Simulation summary

[r2SCAN] amorphous InGaZnO₄, O atom (bonded to 1 In and 3 Zn; to 1 In and 2 Zn without the defect; 2.75 Å from the defect) at interstitial H (charge -1; as H on metal; nearest metals Zn at 1.6 Å, In at 1.9 Å, Zn at 2.6 Å, Ga at 3.0 Å and In at 3.3 Å) (remark: not checked against measurements; a learned potential made the glass; usually not the lowest form at this charge; without the cell's charged background, about 0.2 eV higher per unit of positive charge; with the core hole its sign may differ): initial-state O 1s binding energy relative to the average for oxygen in the defect-free film = -0.76 eV, O 1s binding energy shift in the initial-state approximation, relative to the same atom without the defect = -0.02 eV